Computed values

At the r²SCAN + T-matrix and Boltzmann transport level, V on Si's site in β-Si3N4 in P63/m (charge -1, 2 unpaired electrons, no free-carrier scattering, 1e20 defects/cm³) (remark: this method missed its lab check on dopants that give free carriers; leaves out scattering by the defect's spin or reorientation; this method makes the pure crystal's conductivity far too high) shows an average mass-only phonon-defect scattering rate at 2 THz of 0.091 ns⁻¹, an average mass-only phonon-defect scattering rate at 3 THz of 0.68 ns⁻¹, an average mass-only phonon-defect scattering rate at 4 THz of 1.9 ns⁻¹, an average mass-only phonon-defect scattering rate at 6 THz of 18 ns⁻¹, an average mass-only phonon-defect scattering rate at 8 THz of 35 ns⁻¹ and an average mass-only phonon-defect scattering rate at 12 THz of 28 ns⁻¹.